Ce3SiN5 [#140] by r2SCAN → mean Bader basin volume (Ce) 16.2 Å³, mean Bader basin volume (Si) 3.3 Å³, mean Bader basin volume (N) 13.6 Å³
Ti3ZrN4 [#65] by r2SCAN → field gradient Vzz (Zr) 0.83 ×10²¹ V/m², field gradient's asymmetry (Zr) 0.44, quadrupole coupling size (Zr) 3.55 MHz, highest NQR line (Zr) 1.03 MHz
ZnNaKO2 [#15] by r2SCAN → distance to the next valence band 0.00 eV
PtPd3B [#74] by r2SCAN → reflectance (450 nm) 51 %, reflectance (550 nm) 59 %, reflectance (633 nm) 63 %, reflectance (650 nm) 64 %